Simulation summary

DFT-PBEsol predicts that Nb2C in P-3m1 has a volume of 13.8 Å^3/atom.
DFT (r2SCAN) gives Al2Te3 in I41md, no. 109 a volume of 35.9 Å^3/atom.
DFT-PBEsol predicts that RhPt2AlGa in Cmmm (1 + 1 superlattice) has a volume of 14.4 Å^3/atom.
DFT-PBEsol predicts that ordered Zr1.5Ti1.5Sn in P-6m2, no. 187 (1 + 1 superlattice) has a volume of 19.5 Å^3/atom.